rVV10 predicts that monoclinic MnGeSe₄ (#10) has an average DOS within approximately ±0.2 eV of the Fermi level of 0.412 states/eV per atom, a spin polarization near the Fermi level of -4.00 % and a largest local spin magnetic moment μ_spin of 2.779 Bohr magnetons. PBEsol gives a (100)-oriented surface of tetragonal TbAu₂Si₂ (#139) (film thickness 4.2 Å) an average DOS within approximately ±0.2 eV of the Fermi level of 1.712 states/eV per atom, a spin polarization near the Fermi level of -82.74 % and a largest local spin magnetic moment μ_spin of 5.755 Bohr magnetons. HSE06 predicts that a (001)-oriented surface of orthorhombic TiCoP (#62) (film thickness 10.2 Å) has an average DOS within approximately ±0.2 eV of the Fermi level of 0.322 states/eV per atom. PBEsol predicts that a slab model of the (11-20) surface of HfN (thickness of about 8 Å, with substitution of the outermost Hf by Mo) has an average DOS within approximately ±0.2 eV of the Fermi level of 0.506 states/eV per atom. r²SCAN predicts that a (101)-oriented surface of tetragonal ordered Mg₀.₅Zn₀.₅Hf₂ (#123) (film thickness 12.2 Å) has an average DOS within approximately ±0.2 eV of the Fermi level of 0.758 states/eV per atom. PBEsol+SOC gives the (101) surface of Fe2CoB2 (P4/mbm) (3.8 Å film) an average DOS within approximately ±0.2 eV of the Fermi level of 0.863 states/eV per atom, a largest local spin magnetic moment μ_spin of 2.243 Bohr magnetons and a highest atom-resolved orbital moment mL in absolute value of 0.060 Bohr magnetons. r2SCAN+D3(BJ)-ATM gives the (11-20) surface of Ag2Cu7 (P-31m) (6.8 Å film) (remark: doubtful) an average DOS within approximately ±0.2 eV of the Fermi level of 0.348 states/eV per atom. LDA gives a (010)-oriented surface of monoclinic AuAg₃ (#12) (film thickness 7.2 Å) an average DOS within approximately ±0.2 eV of the Fermi level of 0.283 states/eV per atom. r²SCAN predicts that a (0001)-oriented surface of hexagonal Er (#194) (film thickness 8.6 Å) (remark: doubtful) has an average DOS within approximately ±0.2 eV of the Fermi level of 4.218 states/eV per atom, a spin polarization near the Fermi level of -80.90 % and a largest local spin magnetic moment μ_spin of 3.225 Bohr magnetons. SOGGA gives a (100)-oriented surface of monoclinic Pd₈Cu₂In (#12) (film thickness 6.6 Å) an average DOS within approximately ±0.2 eV of the Fermi level of 1.000 states/eV per atom. PBEsol predicts that monoclinic Ca₂LaCu₄Ga₂ (#12) has an average DOS within approximately ±0.2 eV of the Fermi level of 0.615 states/eV per atom. r2SCAN+SOC gives a (110)-oriented surface of tetragonal SrZrPt₂ (#123) (film thickness 9.6 Å) an average DOS within approximately ±0.2 eV of the Fermi level of 0.595 states/eV per atom.